{"formula": "the reaction CHCOH* → CCOH* + H* on Ru(10-11)", "xc": "r2SCAN+rVV10//rev-vdW-DF2", "remark": "the same calculation in rev-vdW-DF2 missed its lab check", "activation barrier from the adsorbed reactant [eV]": 0.63, "energy of the transition state relative to the gas-phase reactant [eV]": -3.62}
{"formula": "gas-phase reaction GaCl3(NHMe2) → GaCl3 + HNMe2", "xc": "ωB97M(2)//PBE0-D3(BJ)", "remark": "this method missed its lab check", "bond dissociation enthalpy at 298 K [kJ/mol]": 160.6}
{"formula": "near-interface Ga dangling bond with three N back-bonds at SiO₂ on both polar faces of Al₀.₂₅Ga₀.₇₅N", "case": "0.6 Å into the Al0.25Ga0.75N from interface 1, the metal face, (0001), of Al0.25Ga0.75N against SiO2, total charge +1, reaction: Ga-H + H on an anion → bare Ga + H2", "xc": "HISS", "remark": "one path at one site in one model; not checked against measurements", "energy of the transition state relative to the neutral dangling bond alone, H2 in the gas and a hole at the valence edge of Al0.25Ga0.75N [eV]": -3.30, "energy of the final state relative to the neutral dangling bond alone, H2 in the gas and a hole at the valence edge of Al0.25Ga0.75N [eV]": -3.54}
{"formula": "one Cl atom replacing one O atom in amorphous In-Ga oxide (In:Ga atomic ratio 1:1)", "case": "oxygen position formerly bound to one gallium (1.83 Å) and two indium atoms (2.11, 2.16 Å)", "xc": "DD-PBE0", "remark": "a learned potential made the glass; not checked against measurements; one site in one model", "reaction energy of filling the O vacancy (negative if favourable) (from ½Cl2, charge 0 when empty and +1 when filled, Fermi level at the conduction band minimum) [eV]": -1.62, "reaction energy of filling the O vacancy (negative if favourable) (from ½Cl2, charge +2 when empty and +1 when filled, Fermi level at the conduction band minimum) [eV]": -3.22}
{"formula": "aqueous-phase Si–N bond cleavage by H2O, aided by H₃PO₄, in the SiO_xN_y model cluster Si(OSiH₃)(NH₂)₂-NHSiH₃", "case": "1 M etchant, 3 more waters treated explicitly, associative channel, distinct from the lowest-lying path found", "xc": "ωB97M-V/C-PCM//B3LYP-D4", "remark": "this method missed its lab check; ωB97M-V's Si-N barriers are far below those from measured etch rates", "Gibbs energy barrier at 25 °C (largest rise from the reactants or any minimum reached first) [kJ/mol]": 96.3}
{"formula": "cubic ScAl", "sg": "Pm3̄m, #221", "case": "O interstitial migration", "xc": "r2SCAN+rVV10 + harmonic transition-state theory on rescaled r2SCAN geometries and vibrations", "remark": "not checked against measurements", "log10 of the diffusivity in m²/s (100 °C)": -38.1, "log10 of the diffusivity in m²/s (400 °C)": -23.9, "log10 of the diffusivity in m²/s (800 °C)": -17.3, "activation energy of diffusion (Arrhenius slope at 400 °C) [eV]": 2.35, "log10 of the diffusion prefactor D0 in m²/s (400 °C)": -6.3}
{"formula": "unsupported (1̄01) nanosheet comprising 8 cationic layers of m-HfO₂ (P21/c)", "case": "surface substitution 3 O → 2 N, coverage 1 per 35 Å² on each side", "xc": "r2SCAN+rVV10", "remark": "the same calculation in HSE06 missed its lab check; the k-mesh can miss a band edge", "ionisation energy (from the bulk band edge, mean of both faces) [eV]": 7.02}
{"formula": "surface reaction CHNH_ads → HCN_ads + H_ads on NiSi(111), Ni/Si termination", "xc": "harmonic transition-state theory on r2SCAN+rVV10//rev-vdW-DF2", "remark": "the same calculation in rev-vdW-DF2 missed its lab check on barriers", "log10 of the forward rate constant in s⁻¹ (200 °C)": -1.1, "log10 of the forward rate constant in s⁻¹ (300 °C)": 1.5, "log10 of the forward rate constant in s⁻¹ (400 °C)": 3.4, "log10 of the backward rate constant in s⁻¹ (300 °C, per site at unit coverages)": -2.2}
{"formula": "the aqueous cleavage of the Si-Si bond of Si(OH)3-SiH3 (a cluster model of silicon) by F⁻", "case": "no further explicit waters, etchant at 1 mol/L, associative path", "xc": "r2SCAN-D4/SMD//B3LYP-D4", "remark": "this method missed its lab check; the change with temperature is unreliable; with so few waters the separated reactants lie too high, so the etchant seems too reactive", "log10 of the Eyring rate per bond in s⁻¹ (80 °C, 1 mol/L of etchant)": 9.1}
{"formula": "first transition state in the aqueous cleavage of the Ge-Ge bond of Ge(GeH3)2(OH)-GeH3 (a cluster model of germanium) by HF", "case": "3 further explicit waters, etchant at 1 mol/L, direct path with no adduct; at this point: Ge-F forms, Ge-Ge breaks and 2 H transfers", "xc": "ωB97M-V/SMD//B3LYP-D4", "Ge-Ge Wiberg bond order (bond to the leaving group)": 0.07, "intrinsic atomic orbital charge on the central Ge [e]": 0.93, "intrinsic atomic orbital charge on the leaving Ge [e]": -0.38, "Ge-F Wiberg bond order (forming bond)": 0.56}
{"formula": "ionizing electron–C₃F₃ collision in the gas phase that yields the CF₂ cation, a neutral C₂F fragment and 2 free electrons", "case": "parent molecule: trifluoropropargyl radical", "xc": "r2SCAN-D4//ωB97X-D3(BJ)", "remark": "not checked against measurements", "thermochemical threshold energy at 0 K [eV]": 15.45}
{"formula": "third transition state in the aqueous cleavage of the Si-N bond of Si(NH2)2F-NHSiH3 (a cluster model of silicon nitride) by F⁻", "case": "4 further explicit waters, etchant at 1 mol/L, associative path; at this point: Si-F forms", "xc": "ωB97M-V/SMD//B3LYP-D4", "Si-N Wiberg bond order (bond to the leaving group)": 0.67, "intrinsic atomic orbital charge on the central Si [e]": 1.80, "intrinsic atomic orbital charge on the leaving N [e]": -1.20, "Si-F Wiberg bond order (forming bond)": 0.19}
{"formula": "monoclinic ordered Hf₀.₅Zr₀.₅O₂", "sg": "Pc, #7", "case": "Mg substitutional on Hf (MgHf), alloy with ordered site occupancies, energetically preferred defect structure taken separately for each charge", "xc": "DD-r2SCAN", "remark": "not checked against measurements", "transition level above valence band (-1/-2) [eV]": 1.53, "pressure coefficient of the transition level's height above the valence band (-1/-2) [meV/GPa]": 7, "pressure coefficient of the transition level's depth below the conduction band (-1/-2) [meV/GPa]": 7}
{"formula": "diamond cubic Si", "sg": "Fd-3m", "case": "Mg on Si's site, charge 0, spin 1, about C3v symmetry, nucleus: Si with 4 Si at 2.34 to 2.36 Å, 3.69 Å from the atom with the most spin, mean of 3 alike", "xc": "HSE06", "remark": "the isotropic part lacks core polarization", "principal ²⁹Si hyperfine value (smallest in size) [MHz]": -4.00, "principal ²⁹Si hyperfine value (middle in size) [MHz]": -4.17, "principal ²⁹Si hyperfine value (largest in size) [MHz]": -9.85}
{"formula": "a-InGaZnO₄ (cooling rate 270 K/ps)", "case": "metal with a share of the trapped electrons at an O vacancy (charge 0)", "xc": "r2SCAN", "remark": "such values missed their lab check, which had only other elements; a learned potential made the glass; some sites aren't minima in HSE06; some sites include a lasting rearrangement of the glass", "size of the quadrupole coupling C_Q of ¹¹⁵In (mean over the 7 sites where it's bonded to 5 O) [MHz]": 232}
{"formula": "tetragonal Pd₅InP", "sg": "P4/mmm, #123", "case": "geometry optimized at the r²SCAN level", "xc": "r2SCAN + spin-orbit coupling", "product ρλ of resistivity and mean free path (constant mean free path, along a) [×10⁻¹⁶ Ω m²]": 36.6, "product ρλ of resistivity and mean free path (constant mean free path, along c) [×10⁻¹⁶ Ω m²]": 22.1, "product ρλ of resistivity and mean free path (constant mean free path, from the conductivity's mean over directions) [×10⁻¹⁶ Ω m²]": 30.0}
{"formula": "non-crystalline Ga-Zn oxide of metal composition Ga:Zn = 5:1", "case": "O atom (bonded to 3 Ga and 1 Zn; 2.14 Å from the defect) at an O vacancy holding two H (charge 0; as two H on metals; the missing O was bonded to 3 Ga; nearest metals Ga at 1.6 Å, Ga at 2.0 Å, Ga at 2.1 Å, Ga at 3.5 Å and Ga at 3.5 Å)", "xc": "r2SCAN", "remark": "such values missed their lab check; a learned potential made the glass", "quadrupole coupling C_Q of ¹⁷O [MHz]": 2.19, "field-gradient asymmetry η": 0.65}
{"formula": "Mn at the Σ7 (111) twist grain boundary in fcc Cu", "case": "substitutional (Cu replaced), solute loading 2.58 atoms per nm²", "xc": "r2SCAN + Landauer transport", "remark": "this method missed its lab check on pure metals' clean boundaries; the solute changed the boundary's structure; the functionals differ widely on the added resistance; what a magnetic solute adds depends strongly on the functional; may not be converged", "specific resistance added to the clean boundary's [fΩ m²]": 0.056, "specific resistance [fΩ m²]": 0.160, "mean electron reflection probability [%]": 15.2, "Landauer conductance per area [×10¹⁵ S/m²]": 0.9465}
{"formula": "Ag adatom on free-standing phosphorene", "xc": "HSE06", "remark": "not checked against measurements", "binding energy of the free neutral atom to the sheet (positive if bound) [eV]": 0.86}
{"formula": "bare (010) face of beta-Ga₂O₃", "case": "C atom (in C3H9Si; bonded to 3 H and Si; one of 3 alike) of the adsorbed product of the step SiMe3(NMe2) → SiMe3* + NMe2*, surface coverage 0.73 nm⁻²", "xc": "PBEsol ΔSCF on r2SCAN+rVV10 geometries", "remark": "not checked against measurements; the surface is metastable, as it has a lower form; the product may have lower forms", "core-level C 1s binding-energy shift (relative to C bonded to 3 H and Si in gaseous SiMe3(NMe2)) [eV]": 0.15}
{"formula": "amorphous mixed oxide of indium, gallium and zinc in the atomic proportions 5:1:3", "case": "In atom (neighbours O at 2.12, 2.14, 2.19, 2.21, 2.23 and 2.24 Å; nearest metal Zn at 2.91 Å; 3.86 Å from the defect) at interstitial H (charge 0; as H on metal; nearest metals Zn at 1.7 Å, In at 2.2 Å, Zn at 2.6 Å, Ga at 3.0 Å and Ga at 3.2 Å)", "xc": "LAK on r2SCAN geometries", "remark": "a learned potential made the glass; the structure isn't a minimum in HSE06; this form is never the stable one in HSE06", "net s spin on the atom (in its PAW sphere) [electrons]": -0.001, "net p spin on the atom (in its PAW sphere) [electrons]": -0.001, "net d spin on the atom (in its PAW sphere) [electrons]": 0.000}
{"formula": "the aqueous cleavage of the Si-O bond of Si(OH)3-OSn(OH)3 (a cluster model of a silicate of Sn) by HF2⁻", "case": "3 further explicit waters, etchant at 1 mol/L, associative path", "xc": "PBE0-D3(BJ)/SMD//B3LYP-D4", "remark": "this method missed its lab check; the metal has fewer neighbors than in many solids, so may react far more easily than its film; the metal may hold too few waters; forms with a further bridge, which can be much lower, were left out", "Gibbs energy barrier at 25 °C (largest rise from the reactants or any minimum reached first) [kJ/mol]": 50.0, "log10 of the Eyring rate per bond in s⁻¹ (25 °C, 1 mol/L of etchant)": 4.0}
{"formula": "I_ad on free-standing ML 2H-WS₂", "xc": "r2SCAN+rVV10", "remark": "not checked against measurements", "binding energy of the free neutral atom to the sheet (positive if bound) [eV]": 0.54}
{"formula": "low quartz (silicon dioxide)", "case": "N–Cu complex (N_O–Cuᵢ), ground-state configuration in each charge state", "xc": "r2SCAN", "remark": "the supercell may bias an open shell's anisotropy; not checked against measurements", "slope of the formation energy with tensile biaxial strain in the (001) plane (charge +1, Fermi level at the valence band top) [meV/%]": -64, "slope of the formation energy with tensile strain under uniaxial stress along [100] (charge +1, Fermi level at the valence band top, minimum over orientations) [meV/%]": -37, "slope of the formation energy with tensile strain under uniaxial stress along [100] (charge +1, Fermi level at the valence band top, maximum over orientations) [meV/%]": -20}
{"formula": "aqueous species ZrCl(OH)(H₂O)₆²⁺", "case": "dodecahedral ligand environment, total spin 0", "xc": "B3LYP-D4/C-PCM with no outer waters", "bond length from Zr to Cl [Å]": 2.511, "bond length from Zr to hydroxide [Å]": 1.970, "shortest bond length from Zr to water [Å]": 2.275, "longest bond length from Zr to water [Å]": 2.378}
{"formula": "zinc-blende GeSi", "sg": "F-43m", "case": "Mg on Ge's site, ordered model, neutral, 2 unpaired electrons", "xc": "r2SCAN", "remark": "rough, as its electronic state depends on the k-points; sensitive to a small gap between the defect's levels", "on-site force constant of Mg (softest direction) [eV/Å²]": 5.7, "on-site force constant of Mg (intermediate direction) [eV/Å²]": 5.7, "on-site force constant of Mg (stiffest direction) [eV/Å²]": 8.5}
{"formula": "extra F atom on the surface of free-standing puckered monolayer GeS", "xc": "r2SCAN+rVV10", "remark": "one charge is never the lowest in HSE06 (negative U); such values missed their lab check", "transition level above valence band (+1/0) [eV]": 0.91, "transition level below conduction band (+1/0) [eV]": 1.07, "transition level relative to the vacuum level (+1/0) [eV]": -4.42, "transition level above valence band (0/-1) [eV]": 0.70, "transition level below conduction band (0/-1) [eV]": 1.28, "transition level relative to the vacuum level (0/-1) [eV]": -4.63}
{"formula": "perovskite-type SrTiO₃ in which silicon replaces 1 of the titanium atoms in 4 formula units", "case": "P4/m, stress-free", "xc": "r2SCAN+rVV10", "remark": "not checked against measurements", "computed band gap [eV]": 2.24}
{"formula": "an isolated pair of neutral Y and Ta atoms", "case": "lowest electronic state found, classical scattering by the repulsive part of the potential, by centre-of-mass energy", "xc": "scalar-relativistic ωB97M-V", "remark": "not checked against measurements", "momentum-transfer cross section (at 100 eV) [Å²]": 4.96, "momentum-transfer cross section (at 300 eV) [Å²]": 3.23, "momentum-transfer cross section (at 1000 eV) [Å²]": 1.85, "momentum-transfer cross section (at 3000 eV) [Å²]": 1.03}
{"formula": "Pca2₁ HfO₂ with 3.12% Te on the cation sites", "case": "zero stress, one Hf₃₁TeO₆₄ SQS supercell, coherent switching, oxygen moving across the cation planes, Pbcm pathway", "xc": "r2SCAN+rVV10", "remark": "this method missed its lab check; real films switch at far lower fields", "intrinsic coercive field from the path's steepest slope (forward) [MV/cm]": 18.2, "intrinsic coercive field from the path's steepest slope (backward) [MV/cm]": 18.3}
{"formula": "calcium interstitial in amorphous SiBCN with 8% hydrogen", "case": "charge: 0, configurational average over supercells", "xc": "r2SCAN", "remark": "the glass is a bond-switching model; the guest binds to a flaw of the glass in some cells", "Bader charge of Ca (at the start of migration) [e]": 1.57, "net spin moment (at the start of migration) [μB]": 0, "distance from Ca to its nearest atom (at the start of migration) [Å]": 2.30, "strain energy of the glass (at the start of migration) [eV]": 2.80}
{"formula": "aqueous Ge–Ge bond scission in the Ge model cluster GeF₃–GeH₃ by HF", "case": "1 M etchant, 3 more waters treated explicitly, associative channel, distinct from the lowest-lying path found", "xc": "r2SCAN-D4/SMD//B3LYP-D4", "remark": "this method missed its lab check; ωB97M-V's barriers for Ge and SiGe are far above those from measured etch rates", "Gibbs energy barrier at 25 °C (largest rise from the reactants or any minimum reached first) [kJ/mol]": 158.7}